Formula & Symmetry & System & Method & Remark & Result \\
\hline
Ta3VSe10 & Pm & - & HSE06+D3 & - & average bond length from V to its 5 closest atoms 2.393 angstrom; average bond length from Ta to its 5 closest atoms 2.500 angstrom \\
AgAlO2 & I-42d & neutral O interstitial, 32-atom cell, from the pure elements & TM & doubtful: it includes the strain energy of another functional's geometry & E_form 0.9 eV \\
Rb2TeAt6(101) surface & I4/m & 20.2 Å film & GGA-PBEsol & - & surface energy per unit area 0.1 J/m2 \\
Al2InTi3(110) surface & P4/mmm & 8.1 Å film & r²SCAN & - & average nearest-neighbor distance ⟨dNN⟩ 2.800 angstrom; z_max − z_min of the slab's atomic positions 6.610 angstrom; shortest nearest-neighbor distance 2.739 angstrom \\
Ga6AlPAs6 & R3m & neutral Cu interstitial, 42-atom cell, from the pure elements & r²SCAN+D3(BJ) & doubtful: it includes the strain energy of another functional's geometry & E_form 2.2 eV \\
Zn7Ag2Ca3 & C2/m & neutral Ca-site vacancy (20-fold site), 36-atom cell & r²SCAN & - & average outward movement of the atoms coordinating the defect site -0.024 angstrom; largest displacement magnitude among host-lattice atoms 0.251 angstrom \\
NbMoCr2C2 & P4mm & - & MACE-MPA-0 (machine-learned potential) & - & Voigt–Reuss–Hill shear modulus 133.7 GPa; E_VRH 350.0 GPa; elastic stiffness constant C11 482.8 GPa; elastic stiffness constant C12 286.8 GPa; elastic stiffness constant C13 177.5 GPa; elastic stiffness constant C33 505.7 GPa \\
Cu4Ba3P4 & P-3m1 & Sr dopant on a Ba site (site 2 of 2), 1 in 9 & vdW-DF3-opt2 & doubtful: it includes the strain energy of another functional's geometry & substitution energy -0.1 eV \\
Ga8Si3GeO4 & C2 & - & r²SCAN & - & enthalpy of formation -0.6 eV atom⁻¹ \\
Pd4As(001) surface & P-421c & 11.3 Å film & r²SCAN & - & surface energy per unit area 1.5 J/m2 \\
PtI2Br & C2/c & - & PET-OMat-S+D3(BJ) (machine-learned potential) & - & atomic volume 31 Å^3/atom \\
Hf3Cr2N5 & I4/mmm & - & PBEsol+DMFT & - & calculated bandgap energy 0.0 eV \\